DFT results

We ran HSE12 on AlB3As4 [R3m] (at 10 GPa) and found that its volume is 14.5 Å³ per atom. When PtTe [R-3m, no. 166] (+2.4% uniaxial strain along [1-100], other dimensions held) is calculated with LDA (VWN), the density of states within about 0.2 eV of the Fermi level is 0.474 states/eV per atom and the mean Fermi velocity is 7.734 10⁵ m/s. We ran PET-MAD-S 1.6+D3(BJ) (machine-learned potential) on chalcopyrite MgSiAs2 [I-42d, no. 122] and found that its energy of formation is -0.41 eV per atom. When CoB [Pnma] (+3% shear strain between [001] and [010]) is calculated with HISS, the lowest optical phonon at the zone centre (negative if imaginary) is 189.6 cm⁻¹. When In2Ga2BAs5 [I-4m2, no. 119] (+1.5% uniaxial strain along [110]) is calculated with GFN1-xTB (tight binding), the energy relative to the unstrained cell is 0.639 meV/atom and the uniaxial stress, positive in tension is 0.634 GPa. We ran DFT-r2SCAN on Ca3Zn2Ga [P4/mmm, no. 123] and found that its lattice constant a is 3.627 Å, its lattice constant c is 11.10 Å, its density is 3.647 g/cm³, its mean distance to the nearest neighbour is 3.156 Å, its shortest distance from Ga to its first shell of neighbours is 3.163 Å and its longest distance from Ga to its first shell of neighbours is 3.163 Å. When Rb2NiBr5 [I4mm, no. 107] is calculated with DFT-PBEsol, the bulk modulus is 13 GPa. When Rh5Cu [P4/mmm, no. 123] (at 16 GPa) is calculated with DFT-HSE06, the volume is 12.6 Å³ per atom.